Task: estimate the r2SCAN+rVV10 with HSE06 band edges result for Cs2Te3 (space group Cmc21).
Answer: p-type pinning energy E_pin(p) − E_VBM -0.03 eV and n-type doping limit below the CBM -0.42 eV

Task: estimate the r2SCAN with HSE06 band edges result for Mo on As's site in Hg2(AsO4)F (space group C2/c) (in equilibrium with the phases into which the crystal would decompose).
Answer: formation energy (EF = Eg/2) -0.09 eV